Simulation summary

At the PBEsol level, orthorhombic Hg3MgSeTe3 [Pmm2] shows a volume per atom of 32.7 A^3/atom.